Calculated properties

Q: What does BEEF-vdW on rev-vdW-DF2 geometries give for an ordered monolayer of the amine C6H7N (R-NH2 → RNH2*, R = phenyl) on unpassivated (0001) face of hexagonal La2O3 (3.74 molecules per nm², 2 per cell) (remark: this kind of calculation missed its lab check; such changes were mostly too negative)?
A: The coating-induced work function change Δφ from the vacuum level shift under flat-band conditions is -0.51 eV.